Computed values

Q: What does r2SCAN meta-GGA give for AlGa2AuSr [Imm2]?
A: The mean Bader effective charge QB of Sr is 1.39 e, the mean Bader effective charge QB of Au is -1.82 e, the mean Bader effective charge QB of Ga is -0.41 e and the mean Bader effective charge QB of Al is 1.24 e.

Task: estimate the r2SCAN meta-GGA result for PdSc3 [Immm].
Answer: V/N 21.1 Å³ per atom

Q: What does r2SCAN meta-GGA give for Al6Ag12Mg [R-3]?
A: The formation enthalpy is -0.05 eV/atom.

Task: estimate the r2SCAN meta-GGA result for the 193Ir Mössbauer spectrum of Lu5Ir4Si10 [P4/mbm].
Answer: Ir IS vs. Ir metal 0.60 mm/s

Task: estimate the r2SCAN meta-GGA result for Ga5Pd3La2 [Ibam].
Answer: principal component of the electric field gradient at the lanthanum site 1.48 ×10²¹ V/m², asymmetry parameter η of the La EFG tensor 0.82, modulus of the lanthanum nuclear quadrupole coupling e²Qq/h 7.37 MHz and highest zero-field quadrupole resonance frequency of the La nuclei 1.47 MHz

Task: estimate the r2SCAN meta-GGA result for WSrON2 [Pmc21].
Answer: me* 0.51 mₑ

Task: estimate the r2SCAN+rVV10 result for tetragonal Pb2CsBr5 [I4/mcm].
Answer: DOS effective mass md* of the conduction band 1.0 mₑ, NC (300 K) 2.7e+19 cm^-3, ΔE to next CB 0.27 eV, mh* 2.2 mₑ, density-of-states mass md* for holes 6.5 mₑ and NV (300 K) 4.1e+20 cm^-3

Q: What does r2SCAN+rVV10 give for BiLa4As2 [Cmcm]?
A: The Js is 0.049 T and the spin polarization P at the Fermi energy is -3 %.

Task: estimate the r2SCAN meta-GGA result for Mg4Ag3Ge [R-3m].
Answer: formation enthalpy -0.17 eV/atom

Q: What does r2SCAN meta-GGA give for Rh4NiV4 [I4/mmm]?
A: The partial DOS of V 3d states at EF per eV and V atom is 1.30, the partial DOS of Ni 3d states at EF per eV and Ni atom is 0.51 and the partial DOS of Rh 4d states at EF per eV and Rh atom is 0.68.

Q: What does r2SCAN meta-GGA give for SnHfBa2O6 [Fm-3m]?
A: The highest zero-field quadrupole resonance frequency of the O nuclei is 0.975 MHz.

Task: estimate the r2SCAN meta-GGA result for Zn2Ni3Si [Cmmm].
Answer: shear modulus 46.3 GPa, modulus of elasticity in tension 128 GPa, Poisson coefficient 0.38, ρ_calc 8.17 g/cm³, incompressibility K 175 GPa and universal elastic anisotropy (AU) 12

Q: What does r2SCAN meta-GGA give for MnRhGe [P63/mmc]?
A: The magnetic moment is 1.33 μ_B/atom.

Q: What does r2SCAN meta-GGA give for In3Mg4 [Immm]?
A: The formation enthalpy is -0.12 eV/atom.

Task: estimate the r2SCAN shifted to the HSE06 gap result for PaLiK2O4 [P2/m].
Answer: RI (long-wavelength limit) 1.77, high-frequency dielectric constant 3.15, n(589 nm) 1.80, long-wavelength Δn 0.123, optical anisotropy Δn (589 nm) 0.128 and Abbe number Vd 47

Q: What does r2SCAN meta-GGA give for La2FeCo3 [Cm]?
A: The occupation n_3d per Co atom is 7.8 and the Co 3d-band center vs. EF (occupied states) is -2.02 eV.